Calculated properties

formula & symmetry & case & functional & remark & result \\
\hline
B2 NiSi & Pm-3m, no. 221 & (221) slab, no spin & r2SCAN & perhaps lowered by a distortion & surface energy per unit area 0.44 J/m^2 \\
CaCd2P2 & P-3m1 & - & r2SCAN+rVV10 & - & ΔE$_{f}$ -0.72 eV/atom \\